Calculated properties

With r²SCAN, we obtain for Sc2RuPtGa4 [Amm2] an interband ε2 at 3 eV of 12 and an interband ε2 at 5 eV of 9.6.